Calculated properties

We ran PBEsol ΔSCF on r2SCAN geometries on N on O's site next to interstitial H in MgO [Fm-3m] (charge 0, atom: Mg with 1 H at 1.86 Å, 5 O at 2.02 to 2.16 Å and 1 N at 2.21 Å, 1.9 Å from the defect) (remark: such values missed their lab check, which had only other elements; the frozen core may make Mg's shifts 10 to 20% too large) and found that its Mg 2p core-level binding energy shift from the defect-free crystal is -0.01 eV.